Simulation summary

| Crystal | System | Theory | Remark | Result |
|---|---|---|---|---|
| conversion of SiF3(CH3) and H2O2 to SiF3(OCH3) and H2O in an aqueous medium | solutes in molecular (undissociated) form, 1 M in pure water, implicit solvation only | r²SCAN-D4/SMD//B3LYP-D4 | checked against only a few measurements | ΔG of reaction (25 °C) -303.6 kJ/mol |
| conversion of In(OH)2(NHIn(OH)2(H2O))(H2O) into In(OH)2(NH2)(H2O) and InCl(OH)2(H2O) by reaction with HCl in water | solutes in molecular (undissociated) form, 1 M in pure water, implicit solvation only | ωB97M-V/SMD//B3LYP-D4 | checked against only a few measurements | ΔG of reaction (25 °C) -95.5 kJ/mol; ΔE_rxn (electronic) -75.0 kJ/mol |
| conversion of HCl and Zr(OH)3(NHZrF3) to ZrF3Cl and Zr(OH)3(NH2) in an aqueous medium | solutes in molecular (undissociated) form, 1 M in pure water, implicit solvation only | ωB97M-V/C-PCM//B3LYP-D4 | checked against only a few measurements | ΔG of reaction (25 °C) -58.2 kJ/mol |
| conversion of H2O and SiH(OH)(SiH3)2 to Si(OH)2(SiH3)2 and H2 in an aqueous medium | solutes in molecular (undissociated) form, 1 M in pure water, implicit solvation only | PBE0-D3(BJ)/SMD//B3LYP-D4 | checked against only a few measurements | ΔG of reaction (25 °C) -64.8 kJ/mol |
| conversion of SiHF(SiH3)2 and H2O to SiF(OH)(SiH3)2 and H2 in an aqueous medium | solutes in molecular (undissociated) form, 1 M in pure water, implicit solvation only | r²SCAN-D4/SMD//B3LYP-D4 | checked against only a few measurements | ΔG of reaction (25 °C) -79.7 kJ/mol |
| the aqueous reaction HBr + InCl2(NH2)(H2O) → NH3 + InBrCl2(H2O) | undissociated molecules at 1 mol/L in pure water, no explicit solvent | ωB97M-V/C-PCM//B3LYP-D4 | checked against only a few measurements | ΔG of reaction (25 °C) -46.3 kJ/mol |
| conversion of HF and Si(OH)2(CH2SiH3)2 to SiH3(CH3) and SiF(OH)2(CH2SiH3) in an aqueous medium | solutes in molecular (undissociated) form, 1 M in pure water, implicit solvation only | LC-ωPBE-D3(BJ)/SMD//B3LYP-D4 | checked against only a few measurements; the continuum hydrates HF too weakly | ΔG of reaction (25 °C) -128.8 kJ/mol |
| the aqueous reaction Si(CH3)3(OSi(CH3)3) + H2O → Si(OH)(CH3)3 + Si(OH)(CH3)3 | undissociated molecules at 1 mol/L in pure water, no explicit solvent | r²SCAN-D4/SMD//B3LYP-D4 | checked against only a few measurements | ΔG of reaction (25 °C) 4.2 kJ/mol |
| solution-phase process Si(CH3)3(OSi(OH)3) + HCl → SiCl(CH3)3 + Si(OH)4 (solvent: water) | solutes in molecular (undissociated) form, 1 M in pure water, implicit solvation only | r²SCAN-D4/SMD//B3LYP-D4 | checked against only a few measurements | ΔG of reaction (25 °C) -9.6 kJ/mol |
| aqueous reaction CH6O6Si4 (SMILES C[Si]12O[SiH]3O[SiH](O[SiH](O3)O1)O2) + H2O → CH8O7Si4 (SMILES C[Si]1(O)O[SiH]2O[SiH](O)O[SiH](O2)O1) | solutes in molecular (undissociated) form, 1 M in pure water, implicit solvation only | ωB97M-V/SMD//B3LYP-D4 | checked against only a few measurements | ΔG of reaction (25 °C) -39.7 kJ/mol; ΔE_rxn (electronic) -65.3 kJ/mol |
| the aqueous reaction H2O2 + InCl2(NH2)(H2O) → InCl2(ONH2)(H2O) + H2O | undissociated molecules at 1 mol/L in pure water, no explicit solvent | PBE0-D3(BJ)/SMD//B3LYP-D4 | checked against only a few measurements | ΔG of reaction (25 °C) -70.2 kJ/mol |
| conversion of SiHF(SiH3)2 and H2O to HF and SiH(OH)(SiH3)2 in an aqueous medium | solutes in molecular (undissociated) form, 1 M in pure water, implicit solvation only | DLPNO-CCSD(T)/CBS//B3LYP-D4 plus ωB97M-V/SMD solvation | checked against only a few measurements; the continuum hydrates HF too weakly | ΔG of reaction (25 °C) 31.5 kJ/mol |
| the aqueous reaction H2O + H4O7Si4 (SMILES O[Si]12O[SiH]3O[SiH](O[SiH](O3)O1)O2) → H6O8Si4 (SMILES O[SiH]1O[SiH]2O[SiH](O1)O[Si](O)(O)O2) | undissociated molecules at 1 mol/L in pure water, no explicit solvent | ωB97M-V/SMD//B3LYP-D4 | checked against only a few measurements | ΔG of reaction (25 °C) -45.3 kJ/mol; ΔE_rxn (electronic) -74.3 kJ/mol |
| formation of Si(OH)4 and Al(OH)3(H2O) from H2O and Si(OH)3(OAl(OH)2(H2O)) in an aqueous medium | solutes in molecular (undissociated) form, 1 M in pure water, implicit solvation only | ωB97M-V/SMD//B3LYP-D4 | checked against only a few measurements | ΔG of reaction (25 °C) 16.0 kJ/mol; ΔE_rxn (electronic) 41.8 kJ/mol |
| formation of SnBr(OH)3 and Sn(OH)4 from HBr and Sn(OH)3(OSn(OH)3) in an aqueous medium | solutes in molecular (undissociated) form, 1 M in pure water, implicit solvation only | PBE0-D3(BJ)/SMD//B3LYP-D4 | checked against only a few measurements | ΔG of reaction (25 °C) -84.1 kJ/mol |
| aqueous reaction HF + H7F2N3Si3 (SMILES F[Si]1(F)N[SiH2]N[SiH2]N1) → SiF3(NHSiH2NHSiH2NH2) | solutes in molecular (undissociated) form, 1 M in pure water, implicit solvation only | r²SCAN-D4/SMD//B3LYP-D4 | checked against only a few measurements; the continuum hydrates HF too weakly | ΔG of reaction (25 °C) -48.6 kJ/mol |
| reaction H3PO4 + SiH(SiH3)3 → Si(SiH3)3(OP(O)(OH)2) + H2 in aqueous solution | solutes in molecular (undissociated) form, 1 M in pure water, implicit solvation only | DLPNO-CCSD(T)/CBS//B3LYP-D4 plus ωB97M-V/SMD solvation | checked against only a few measurements | ΔG of reaction (25 °C) -32.8 kJ/mol |
| solution-phase reaction H2O + V(O)(OH)2(OV(O)(OH)2) → V(O)(OH)3 + V(O)(OH)3 (solvent: water) | solutes in molecular (undissociated) form, 1 M in pure water, implicit solvation only | LC-ωPBE-D3(BJ)/SMD//B3LYP-D4 | checked against only a few measurements | ΔG of reaction (25 °C) 4.8 kJ/mol |
| solution-phase reaction H2O + Ge(OH)3(OGe(OH)3) → Ge(OH)4 + Ge(OH)4 (solvent: water) | solutes in molecular (undissociated) form, 1 M in pure water, implicit solvation only | PBE0-D3(BJ)/SMD//B3LYP-D4 | checked against only a few measurements | ΔG of reaction (25 °C) -7.2 kJ/mol |
| the aqueous reaction H2O2 + GeHF2(SiH3) → H2O + GeHF2(OSiH3) | undissociated molecules at 1 mol/L in pure water, no explicit solvent | r²SCAN-D4/SMD//B3LYP-D4 | checked against only a few measurements | ΔG of reaction (25 °C) -434.5 kJ/mol |
| conversion of H2O and In(OH)2(PH2)(H2O) to PH3 and In(OH)3(H2O) in an aqueous medium | solutes in molecular (undissociated) form, 1 M in pure water, implicit solvation only | ωB97M-V/SMD//B3LYP-D4 | checked against only a few measurements | ΔG of reaction (25 °C) 22.1 kJ/mol; ΔE_rxn (electronic) 41.6 kJ/mol |
| formation of Hf(OH)3(ONH2) and Hf(OH)4 from NH2OH and Hf(OH)3(OHf(OH)3) in an aqueous medium | solutes in molecular (undissociated) form, 1 M in pure water, implicit solvation only | LC-ωPBE-D3(BJ)/SMD//B3LYP-D4 | checked against only a few measurements | ΔG of reaction (25 °C) -12.5 kJ/mol |
| the aqueous reaction Si(OH)(CH3)(SiH3)2 + HF → SiF(OH)(CH3)(SiH3) + SiH4 | undissociated molecules at 1 mol/L in pure water, no explicit solvent | r²SCAN-D4/SMD//B3LYP-D4 | checked against only a few measurements; the continuum hydrates HF too weakly | ΔG of reaction (25 °C) -148.6 kJ/mol |
| conversion of H2O2 and Si(OH)3(SiH3) to Si(OH)3(OOH) and SiH4 in an aqueous medium | solutes in molecular (undissociated) form, 1 M in pure water, implicit solvation only | ωB97M-V/SMD//B3LYP-D4 | checked against only a few measurements | ΔG of reaction (25 °C) -105.8 kJ/mol; ΔE_rxn (electronic) -100.7 kJ/mol |
| formation of ZrCl(OH)3 and Zr(OH)4 from HCl and Zr(OH)3(OZr(OH)3) in an aqueous medium | solutes in molecular (undissociated) form, 1 M in pure water, implicit solvation only | DLPNO-CCSD(T)/CBS//B3LYP-D4 plus ωB97M-V/SMD solvation | checked against only a few measurements | ΔG of reaction (25 °C) -31.0 kJ/mol |
| the aqueous reaction H3PO4 + Ti(OH)3(OSi(OH)3) → Si(OH)3(OP(O)(OH)2) + Ti(OH)4 | undissociated molecules at 1 mol/L in pure water, no explicit solvent | LC-ωPBE-D3(BJ)/SMD//B3LYP-D4 | checked against only a few measurements | ΔG of reaction (25 °C) 10.4 kJ/mol |
| solution-phase reaction H3PO4 + SiBr(SiH3)3 → HBr + Si(SiH3)3(OP(O)(OH)2) with water as the solvent | solutes in molecular (undissociated) form, 1 M in pure water, implicit solvation only | DLPNO-CCSD(T)/CBS//B3LYP-D4 plus ωB97M-V/SMD solvation | checked against only a few measurements | ΔG of reaction (25 °C) 28.7 kJ/mol |
| conversion of H2O2 and GeH(GeH3)(SiH3)2 to H2O and GeH(GeH3)(SiH3)(OSiH3) in an aqueous medium | solutes in molecular (undissociated) form, 1 M in pure water, implicit solvation only | LC-ωPBE-D3(BJ)/SMD//B3LYP-D4 | checked against only a few measurements | ΔG of reaction (25 °C) -405.5 kJ/mol |
| [SiH2(OH)(BH3)]⁻ + CH3C(O)OOH → [SiH2(OH)(OBH3)]⁻ + CH3COOH (in water) | solutes in molecular (undissociated) form, 1 M in pure water, implicit solvation only | LC-ωPBE-D3(BJ)/SMD//B3LYP-D4 | checked against only a few measurements | ΔG of reaction (25 °C) -473.3 kJ/mol |
| conversion of H2O and AlCl2(AsH2)(H2O) to AsH3 and AlCl2(OH)(H2O) in an aqueous medium | solutes in molecular (undissociated) form, 1 M in pure water, implicit solvation only | LC-ωPBE-D3(BJ)/SMD//B3LYP-D4 | checked against only a few measurements | ΔG of reaction (25 °C) -74.2 kJ/mol |
| the aqueous reaction HF + SiH(OH)(SiH3)2 → SiHF(SiH3)2 + H2O | undissociated molecules at 1 mol/L in pure water, no explicit solvent | PBE0-D3(BJ)/SMD//B3LYP-D4 | checked against only a few measurements; the continuum hydrates HF too weakly | ΔG of reaction (25 °C) -29.0 kJ/mol |
| conversion of H2O2 and SiH(SiH3)3 to Si(OOH)(SiH3)3 and H2 in an aqueous medium | solutes in molecular (undissociated) form, 1 M in pure water, implicit solvation only | DLPNO-CCSD(T)/CBS//B3LYP-D4 plus ωB97M-V/SMD solvation | checked against only a few measurements | ΔG of reaction (25 °C) -20.1 kJ/mol |